{"formula": "HF on Cl-terminated Ge(111), all top-layer Ge dangling bonds capped by Cl", "case": "coverage 0.80 per nm², intact", "xc": "r2SCAN+rVV10", "remark": "not checked against measurements", "E_slab+ads − E_slab − E_ads,free [eV]": -0.17}
{"formula": "gas-phase dissociative electron attachment e⁻ + Sn(tBu)(NMe2)3 → Sn(tBu)(NMe2)2 + NMe2⁻", "xc": "r2SCAN-D4//ωB97X-D3(BJ)", "remark": "not checked against measurements", "Eth (thermochemical, 0 K) [eV]": 1.62}